Calculations on Au substituting for Cd (site 2 of 2) in MgCd2Zn3Se6 [Cm] (1 in 6) with SOGGA11 (remark: doubtful: it includes the strain energy of another functional's geometry) yield a substitution energy of 2.4 eV.
Calculations on the W_V defect (site 1 of 2) in TaV3Mo4 [Pmmm] (substituted fraction x = 1/12) with DFT-LDA (remark: doubtful: it includes the strain energy of another functional's geometry) yield a substitution energy of 0.0 eV.
With PET-OMat-S (machine-learned potential), we obtain for the Cu_Ir defect in iridium monoboride [Cmcm] (substituted fraction x = 1/16) a substitution energy of 1.9 eV.
Calculations on Re substituting for Si in ThSi2-type YSi2 [I41/amd] (1 in 20) with PET-OMAD-S (machine-learned potential) yield a substitution energy of 0.3 eV.
With r2SCAN+rVV10, we obtain for the Cl_F defect (next to 1 Fe and 2 Mg) in MgFeF4 [C2/c] (substituted fraction x = 1/16) (remark: doubtful: it includes the strain energy of another functional's geometry) a substitution energy of 2.9 eV.
Calculations on the In_Si defect in Sc6SiS5 [C2/m] (substituted fraction x = 1/4) with r²SCAN yield a substitution energy of 1.9 eV.
With DFT-LDA, we obtain for the Ge_Pb defect in HPb2PF10 [P-1] (substituted fraction x = 1/4) (remark: doubtful: it includes the strain energy of another functional's geometry) a substitution energy of 1.1 eV.
With BEEF-vdW, we obtain for the Mo_Mn defect in Mn2Ni5Si [Pbam] (substituted fraction x = 1/8) (remark: doubtful: it includes the strain energy of another functional's geometry) a substitution energy of 1.3 eV.
With GGA-PBEsol, we obtain for the Cd_V defect in tetragonal rutile vanadium(IV) oxide (substituted fraction x = 1/8) a substitution energy of 4.3 eV.
Calculations on Ca substituting for Sr in SrRh2B2N [I4/mmm] (1 in 5) with GGA-PBEsol yield a substitution energy of -0.2 eV.
With GGA-PBEsol, we obtain for the Ga_Ge defect in perovskite-type cadmium metagermanate (substituted fraction x = 1/8) a substitution energy of 1.0 eV.
Calculations on the Au_Zn defect in Ti5ZnGa2 [C2/m] (substituted fraction x = 1/4) with r²SCAN yield a substitution energy of -0.6 eV.
Calculations on the In_Sn defect (site 2 of 2) in ZrTaSn2S8 [P2/m] (substituted fraction x = 1/4) with HSE06+D3(BJ) yield a substitution energy of 0.2 eV.
With HSE, we obtain for the Ir_Ru defect in BaRuIn3 [R-3m] (substituted fraction x = 1/7) a substitution energy of -0.4 eV.
Calculations on the Cl_S defect in RhBiS2 [R-3m] (substituted fraction x = 1/14) with HSE yield a substitution energy of 0.2 eV.
Calculations on the Se_S defect in RaS2 [C2/c] (substituted fraction x = 1/16) with r2SCAN+rVV10 (remark: doubtful: it includes the strain energy of another functional's geometry) yield a substitution energy of 0.3 eV.
With r2SCAN+rVV10+SOC, we obtain for the Ru_Si defect (site 2 of 2) in silicon(IV) selenide [P2_1/c] (substituted fraction x = 1/8) a substitution energy of 2.1 eV.
With GGA-PBEsol, we obtain for the F_S defect (site 1 of 4) in Bi3InS6 [Cmc2_1] (substituted fraction x = 1/24) (remark: doubtful) a substitution energy of -1.7 eV.
With DFT-LDA, we obtain for the Cd_Cu defect in copper aluminium diselenide [P4_2/m] (substituted fraction x = 1/8) (remark: doubtful: it includes the strain energy of another functional's geometry) a substitution energy of 0.6 eV.
With GGA-PBEsol, we obtain for the Cl_Se defect in NpOSe [P4/nmm] (substituted fraction x = 1/8) a substitution energy of -0.9 eV.
With r2SCAN+SOC, we obtain for Hf substituting for Zr in MgSc2Zr [P4/mmm] (1 in 8) (remark: doubtful: it includes the strain energy of another functional's geometry) a substitution energy of 0.1 eV.
With GGA-PBEsol, we obtain for the P_N defect (site 3 of 4) in Sr2NbN3 [C2/c] (substituted fraction x = 1/12) a substitution energy of 0.7 eV.
Calculations on Ni substituting for In in Nb3In [Pm-3n] (1 in 8) with HSE yield a substitution energy of 0.4 eV.
Calculations on the Fe_Co defect in Ru3CoAl4 [P4/mmm] (substituted fraction x = 1/4) with r²SCAN yield a substitution energy of 0.9 eV.
With MACE-MPA-0 (machine-learned potential), we obtain for the Cr_Fe defect in Fe3Te8 [R-3] (substituted fraction x = 1/9) a substitution energy of 0.3 eV.
With r2SCAN+D3(BJ), we obtain for the Ge_In defect (site 1 of 3) in beta-indium sulphide (substituted fraction x = 1/16) a substitution energy of 1.9 eV.
With SOGGA, we obtain for the Sb_Se defect (next to 3 Cu and 1 Si) in Cu2SiSe3 [Imm2] (substituted fraction x = 1/15) a substitution energy of 1.6 eV.
With GGA-PBEsol, we obtain for the Sb_Se defect (site 1 of 3) in La3AgSiSe7 [P6_3] (substituted fraction x = 1/28) a substitution energy of 2.7 eV.
With optB88-vdW, we obtain for the In_Ga defect (12-fold site) in LaRhGa5 [P4/mmm] (substituted fraction x = 1/20) (remark: doubtful: it includes the strain energy of another functional's geometry) a substitution energy of 0.2 eV.
Calculations on As substituting for Ge in SrCo3Ge2 [P6/mmm] (1 in 12) with PET-OMat-S (machine-learned potential) yield a substitution energy of -0.3 eV.
Calculations on the Cu_Zn defect in lithium niobate-type zinc metagermanate (substituted fraction x = 1/8) with MACE-MPA-0 (machine-learned potential) yield a substitution energy of 2.2 eV.
Calculations on the Au_Mo defect in molybdenum diphosphide [Cmc2_1] (substituted fraction x = 1/12) with GGA-PBEsol yield a substitution energy of 4.0 eV.